{"formula": "Si", "case": "complex of a substitutional gold impurity and a substitutional tin impurity, most stable configuration of each charge state", "xc": "HSE06", "remark": "the spin is unsure", "(0/+) defect level above the top of the valence band [eV]": 0.34, "pressure coefficient of the (+1/0) charge transition level with respect to the valence band edge [meV/GPa]": 1, "linear pressure coefficient of E_CBM − ε(+1/0) [meV/GPa]": -19}
{"formula": "the transition state of the gas-phase ligand exchange WH2Cl3 + SiH4 → WH3Cl2 + SiH3Cl", "case": "doublet path", "xc": "ωB97X-D3(BJ)", "W-Cl distance (breaking bond) [Å]": 2.51, "MBO of the breaking W–Cl bond": 0.50, "Si-H distance (breaking bond) [Å]": 1.87, "MBO of the breaking Si–H bond": 0.26, "incipient W–H bond distance [Å]": 1.74, "forming-bond W-H Mayer BO": 0.62}
{"formula": "aminated monoclinic HfO2(001), with 3.8 bridging NH2 and 3.8 bridging OH per nm²", "case": "O atom (bonded to H and C; donating an H bond to N, donating an H bond to O) of intact adsorbed acetylacetone (enol), coverage 0.95 per nm²", "xc": "r²SCAN+rVV10", "remark": "the surface is metastable, as it has a lower form; at best metastable, as a reacted form is lower", "O-H bond distance [Å]": 0.99, "O-C bond distance [Å]": 1.32, "donated H-bond length (H···N) [Å]": 2.26, "donated H-bond length (H···O) [Å]": 1.76, "vertical distance above the highest heavy atom of the adsorbate-free surface [Å]": 1.9}
{"formula": "the aqueous oxidation of the Si-Ge bond of SiH2(OH)-GeH3 (a cluster model of SiGe) by peracetic acid with HF", "case": "3 further explicit waters, etchant at 1 mol/L, its parts already together, multistep oxidation", "xc": "LC-ωPBE-D3(BJ)/SMD//B3LYP-D4", "remark": "this method missed its lab check; ωB97M-V's barriers for Ge and SiGe are far above those from measured etch rates", "activation free energy at 25 °C (largest rise from the reactants or any earlier minimum) [kJ/mol]": 97.5, "log10 of the pseudo-first-order Eyring rate constant per bond in s⁻¹ at 25 °C and 1 mol/L preassociated etchant": -4.3}
{"formula": "subsurface S migration toward the (100) surface of W", "case": "θ = 1.2 S atoms nm⁻², segregation from the preferred site 2.15–4.3 Å deep to the preferred surface site", "xc": "RPBE on rescaled rev-vdW-DF2 geometries", "remark": "not checked against measurements; a host atom moved far off its site; the saddle leads to a state with a displaced host atom; not the effective barrier, as the route passes a lower minimum that would trap the atom", "energy of the saddle point relative to the starting site, without zero-point energy [eV]": 0.46}
{"formula": "AlCl3 adsorbed on Al-terminated RuAl(100) precovered with 2.5 Me-amd per nm²", "case": "1.61 nm² cell, Me-amd: N,N'-dimethylacetamidinate", "xc": "rev-vdW-DF2", "remark": "the layer rearranges into a higher form than its reference, and a lower one may exist", "smallest bond length between Al of the adsorbate and Ru of the surface [Å]": 2.46, "shortest bond between an Al atom of the adsorbate and an Al atom of the surface [Å]": 2.75, "smallest bond length between Cl of the adsorbate and Al of the surface [Å]": 2.42, "longest Al-Cl bond length in the adsorbate [Å]": 2.33}
{"formula": "ordered Mg0.75Cd0.25Te", "sg": "P-43m, No. 215", "case": "interstitial zinc atom, ordered alloy", "xc": "r²SCAN+rVV10 with HSE06 band edges", "remark": "a lower state may be missing; a further charge may be stable", "maximum stable charge state, q_max [e]": 2, "lower end of the stable charge-state range [e]": 0.00}
{"formula": "AlN", "sg": "P63mc, No. 186", "case": "(10-14)-oriented surface, wurtzite structure, 18.1 Å slab, relaxed in the 1×1 cell, cut between atomic planes 0.38 Å apart, with Al outermost on both sides", "xc": "r2SCAN", "remark": "the clean faces are a reconstruction, which may need heat to form; may depend on the slab's thickness", "WF (the lower of its 2 distinct values) [eV]": 3.73, "WF (the higher of its 2 distinct values) [eV]": 3.88}
{"formula": "amorphous In-Zn oxide (In:Zn = 2:1)", "case": "O atom (of a hydroxyl; neighbours In at 2.07 Å (which has 5 O), In at 2.15 Å (6 O); H at 0.989 Å; 0.99 Å from the defect) at interstitial H (charge +1; as a hydroxyl; nearest metals Zn at 2.4 Å, In at 2.6 Å, In at 2.7 Å, In at 2.7 Å and Zn at 3.0 Å)", "xc": "r²SCAN with a full core hole", "remark": "such values missed their lab check; a learned potential made the glass; includes a lasting rearrangement of the glass", "O K-edge onset energy relative to that of the same atom in the defect-free cell [eV]": 2.05, "ΔE_centroid (O K-edge XAS, relative to the same atom without the defect) [eV]": 0.91}
{"formula": "reaction Ru(cymene)(chd)* → Ru(chd)* + cymene* on Ru(10-15) precovered with 0.6 cymene per nm²", "case": "1.69 nm² cell, chd: 1,3-cyclohexadiene, cymene: p-cymene", "xc": "rev-vdW-DF2", "remark": "this method missed its lab check on clean surfaces' barriers; the barrier may be far too high, as the path may not begin at the reactant's lowest pose; the search may have missed a lower arrangement of the layer", "apparent activation energy relative to the gas-phase reactant [eV]": -4.34}
{"formula": "wet-etch step in which H3PO4 and H3O⁺ in water jointly break the Si-O bond of the SiO2 cluster model Si(OH)2F-OSiH3", "case": "3 extra explicit H2O, [preassociated etchant] = 1 M, associative mechanism", "xc": "LC-ωPBE-D3(BJ)/SMD//B3LYP-D4", "remark": "this method missed its lab check; in ωB97M-V/SMD it lies below a neighboring minimum, so is no barrier from that side", "relative Gibbs energy of TS2 (2 H transfers, 25 °C, separated reactants = 0) [kJ/mol]": 60.3, "ΔG(TS3, Si–O cleavage) vs. separated reactants at 25 °C [kJ/mol]": 68.6}
{"formula": "layered hexagonal (held flat) AlN with Ca on 16.7% of the cation sites and Sn on 16.7% of the cation sites", "case": "stress-free, one quasi-random Al32Ca8Sn8N48 cell", "xc": "r2SCAN", "remark": "not checked against measurements", "energy above the wurtzite phase [meV per formula unit]": 257.5}
{"formula": "clean rutile TiO2 (110) surface", "case": "ordered monolayer of the phosphonic acid C10H6F17O3P (R-PO(OH)2 → RPO3H* + H*, R = 1H,1H,2H,2H-perfluorodecyl, H* on a surface anion), surface density 2.09 molecules per nm², 2 in each cell", "xc": "rev-vdW-DF2", "remark": "this kind of calculation missed its lab check; sensitive to the slab's thickness; such changes were mostly too negative", "ΔΦ (vacuum level shift, no band bending) [eV]": -0.08}
{"formula": "amorphous indium gallium oxide with an atomic In:Ga ratio of 2:1", "case": "O atom (of those within 4 Å) whose 1s level changes most at an O vacancy holding one H (charge -1; with two electrons trapped on metals)", "xc": "HSE06 ΔSCF on r²SCAN geometries", "remark": "not checked against measurements; a learned potential made the glass; without the cell's charged background, about 0.2 eV higher per unit of positive charge; most sites may ionize in a larger cell; some sites aren't minima in HSE06; some sites include a lasting rearrangement of the glass; most sites are probably less stable than at charge +1", "average O 1s binding energy shift of 23 sites with respect to the O average in the defect-free film [eV]": -0.18, "ΔBE(O 1s) relative to the O mean in the defect-free film (min of 23 sites) [eV]": -1.28, "O 1s core-level binding energy shift relative to the O average in the defect-free film (maximum over 23 sites) [eV]": 0.53, "average O 1s binding energy of the 7 sites bonded to 2 In and 1 Ga minus the average for O in the defect-free film [eV]": -0.26, "average O 1s binding energy of the 3 sites bonded to 2 In and 2 Ga minus the average for O in the defect-free film [eV]": -0.01, "average O 1s binding energy of the 5 sites bonded to 3 In and 1 Ga minus the average for O in the defect-free film [eV]": -0.07}
{"formula": "Si0.5Ge0.5(100)-(2×1), with one H on each dimer atom", "case": "etch step (*Ge)(*Si)GeH2 + H(g) → (*Ge)GeH3 + *Si• (H• breaking the Ge-Si back bond, from the Ge side; once the site has reacted with 1 H2), at a site with one Ge that starts bonded to H at 1.53, H at 1.54, Si at 2.39 and Ge at 2.43 Å, whose 2.39 Å bond breaks, 1.22 nm² cell", "xc": "HSE06-D3(BJ)//r²SCAN+rVV10", "remark": "not checked against measurements; one random arrangement of the alloy", "reaction energy from separated reactants to product [eV]": -0.90}
{"formula": "amorphous indium gallium oxide with an atomic In:Ga ratio of 1:2", "case": "In atom (bonded to 6 O at 2.08 to 2.39 Å), quenched structure 6, no defects", "xc": "LAK on r²SCAN geometries", "remark": "such values missed their lab check, which had only other elements; a learned potential made the glass", "C_Q(¹¹⁵In) [MHz]": 224}
{"formula": "layered hexagonal (held flat) AlN with Y on 25% of the cation sites, with the dopants filling adjacent basal planes in turn", "case": "stress-free, Al36Y12N48 cell", "xc": "HSE06 on r²SCAN+rVV10 geometries", "remark": "this method missed its lab check", "computed bandgap (counting any defect levels) [eV]": 2.58}
{"formula": "bare θ-TaN(0001), ending in Ta", "case": "ordered monolayer of the thiol C6H6S (R-SH → RS* + ½ H2, R = phenyl), surface density 3.36 molecules per nm², 1 in each cell", "xc": "optB88-vdW on rev-vdW-DF2 geometries", "remark": "this kind of calculation missed its lab check; such changes were mostly too negative; noisy by about 0.05 eV; a ring has leant over, and binds through its carbons", "coating-induced work function change [eV]": -1.80}
{"formula": "Mo at the Σ3 (112) symmetric tilt boundary with a [1-10] tilt axis in fcc iridium", "case": "on Ir sites, solute coverage 5.52 atoms/nm²", "xc": "r²SCAN + Landauer transport", "remark": "this method missed its lab check on pure metals' clean boundaries; the solute hardly binds there; the solute's site lies off the boundary plane; may not be converged", "excess specific resistance relative to the clean boundary [fΩ m²]": 0.214, "area-specific resistance [fΩ m²]": 0.789, "average electron reflection coefficient [%]": 61.2, "Landauer G/A [×10¹⁵ S/m²]": 0.7757}
{"formula": "bulk solid FeMn2(CO)14", "case": "C2/m molecular crystal with 2 formula units in the primitive unit cell", "xc": "rev-vdW-DF2", "remark": "this method missed its lab check on differences between like compounds; probably too high, as the crystal has no thermal expansion or disorder", "molar entropy of sublimation at T = 298 K and p = 1 bar [J/(mol K)]": 232}
{"formula": "vacancy-compensated Ga-doped Pca2₁ ZrO2, Ga on 6.25% of cation sites and vacancies on 1.56% of O sites", "case": "biaxially strained (+2%) (111) film, single Zr30Ga2O63 SQS, coherent polarization reversal, O-crossing path through Pbcm (cation planes traversed)", "xc": "LDA", "remark": "the same calculation in r2SCAN+rVV10 missed its lab check; real films switch at far lower fields", "intrinsic switching field from the maximum slope of the energy path, forward [MV/cm]": 14.6, "intrinsic coercive field from max. dE/dP along the path, backward switching [MV/cm]": 16.5}
{"formula": "H_i in a-In-Hf-Zn-O (In:Hf:Zn = 3:1:2)", "case": "Fermi energy at EC, chemical potential set by ½H2", "xc": "HSE06", "remark": "a learned potential made the glass; not checked against measurements", "sample-to-sample standard deviation of the lowest-energy-site formation energy, charge state +1 [eV]": 0.19, "s.d. across samples of the lowest-energy-site defect formation energy (charge state -1, hydride-only data for charge state -1) [eV]": 0.19}
{"formula": "the gas-phase dissociative ionization e⁻ + MnCp(CO)(NCMe) → Mn(CO)(NCMe)⁺ (rearranged) + Cp + 2 e⁻", "case": "NCMe: acetonitrile", "xc": "r²SCAN-D4//ωB97X-D3(BJ)", "remark": "not checked against measurements; a ground state's spin is unsure", "thermodynamic threshold energy at 0 K [eV]": 8.94}
{"formula": "zinc-blende GaAs", "sg": "F-43m", "case": "Fe on Ga's site, net spin 5 μB at charge 0 and 4 μB at charge -1", "xc": "DD-r²SCAN", "remark": "such barriers missed their lab check, and real ones can be far lower", "classical activation energy for electron capture at charge 0, from the CC diagram [eV]": 1.60, "nonradiative electron capture barrier in the Marcus approximation, charge state 0 before capture [eV]": 1.70, "classical hole trapping barrier from configuration-coordinate potential energy curves, defect charge -1 before capture [eV]": 0.88, "Marcus activation energy for hole capture by the defect in charge state -1 [eV]": 0.79}